- scandium monosilicate (Sc$_{2}$SiO$_{5}$) [Pnnm, No. 58]: r²SCAN net magnetic moment 0.00 μB per atom
- YTc2 [Fd-3m]: r²SCAN net magnetic moment 0.00 μB per atom
- TlCrGeSeS3 [P-1]: r²SCAN net magnetic moment 0.00 μB per atom
- Sr$_{3}$GeO$_{5}$ [R3m, No. 160]: r2SCAN+rVV10 net magnetic moment 0.00 μB per atom